With PET-OMat-S (machine-learned potential), we obtain for TaMo2 (Fd-3m) an energy of formation of 0.04 eV per atom. With r2SCAN, we obtain for ScHfN2 (P4/mmm) an energy of formation of -2.18 eV per atom.